Simulation summary

When Ta2ZnBr6 (C2/m) is calculated with r2SCAN+D3(BJ), the average Zn-site bond length (6 nearest neighbors) is 2.592 Å.